DFT results

Formula	Case	Method	Remark	Result
ZrNiAl-type YPdAl	r2SCAN structure	GGA-PBEsol	-	ballistic conductance per area (across the (0001) plane) 0.733 ×10¹⁵ S/m²; ballistic conductance per area (across the (10-10) plane) 0.407 ×10¹⁵ S/m²; ballistic conductance per area (across the (11-20) plane) 0.410 ×10¹⁵ S/m²; ballistic conductance per area (across the (10-11) plane) 0.689 ×10¹⁵ S/m²
SiO$_2$ on the {0001} faces of 4H-SiC (structural model 2)	Si atom (bonded to 4 C at 1.85 to 1.88 Å; 1.8 Å from the defect's centre; 1.4 Å into the 4H-SiC from the interface at the C face (000-1) of 4H-SiC) at a C dangling bond (backed by three Si) (charge 0; spin moment 1 μB; 1.0 Å into the 4H-SiC from the interface at the C face (000-1) of 4H-SiC) in a stack	HSE06 ΔSCF	atoms' shifts narrowly missed their lab check; one small model of the interface; the mean of any spin-split line; the frozen core made Si's shifts 12% too large in test molecules	core-level Si 2p binding-energy shift (relative to the mean line inside the 4H-SiC without the defect) 0.12 eV
second transition state in the aqueous cleavage of the Si-C bond of Si(OH)3-CH3 (a cluster model of a low-k organosilicate) by water (helped by ethylenediamine)	3 further explicit waters, etchant at 1 mol/L, associative path; at this point: Si-C breaks and H transfer	ωB97M-V/SMD//B3LYP-D4	-	Si-C Wiberg bond order (bond to the leaving group) 0.19; intrinsic atomic orbital charge on the central Si 1.87 e; intrinsic atomic orbital charge on the leaving C -1.08 e
lone Cu adatom on a coherently strained 2 ML Cu overlayer on Ir(111)	-	r²SCAN+rVV10	the added element's arrangement is assumed	distance to the nearest Cu atom (at the easiest hop's saddle) 2.30 Å; height above the clean surface's outermost atom (at the easiest hop's saddle) 1.63 Å; Bader charge (at the easiest hop's saddle) -0.05 e; magnitude of its Hirshfeld spin moment (at the easiest hop's saddle) 0.00 μB